Calculated properties

Task: estimate the r2SCAN meta-GGA result for a (101)-oriented film of Au₂SiTe₄ (~10 Å thick, indexed on the ordered crystal's axes).
Answer: work function 4.99 eV

Q: What does HSE06 hybrid DFT give for a (101̄0)-oriented film of Ni₂ZrSi (~10 Å thick, indexed on the ordered crystal's axes, outermost Ni replaced by Ru)?
A: The work function is 3.90 eV.